First-principles data

- C₂H₅ adsorbed on Al/Ru-terminated RuAl(110), slab area 1.01 × 10⁻¹⁴ cm² per cell: rev-vdW-DF2 (remark: not checked against measurements; a forced packing, past saturation) average formation energy per adsorbate with respect to CH₄ and H₂ gases, 9.9 adsorbates/nm² 1.99 eV
- NH₂ adlayer on Al-terminated D0_23 ZrAl₃(110), slab area 1.47 × 10⁻¹⁴ cm² per cell: r²SCAN+rVV10//rev-vdW-DF2 (remark: not checked against measurements; the surface itself rearranges; may be far too high, as forms that rebuild the surface were set aside) average formation energy per adsorbate with respect to NH₃ and H₂ gases, 12.2 adsorbates/nm² -0.70 eV, average formation energy per adsorbate with respect to NH₃ and H₂ gases, 14.3 adsorbates/nm² -0.60 eV, average formation energy per adsorbate with respect to NH₃ and H₂ gases, 16.3 adsorbates/nm² -0.30 eV